Calculated properties

compound	case	functional	remark	shortest bond length Si-Cl [Å]	longest bond length Si-Cl [Å]	bond length Si-Si [Å]	bond length Si-O (to the surface) [Å]	height above the adsorbate-free surface's top heavy atom [Å]
Si0.5Ge0.5(100) slab with one Si-bound OH and one Ge-bound H per dimer, alternating between the two sides of the row	Si atom (in Cl5Si2; bonded to 2 Cl and Si, and to O of the surface) of the adsorbed product of the step O-H* + Si2Cl6 → O-Si(SiCl3)Cl2* + HCl (SiCl3 = trichlorosilyl), coverage 0.82 per nm²	r²SCAN+rVV10	one random arrangement of the alloy; the product may have lower forms	2.04	2.05	2.32	1.60	1.5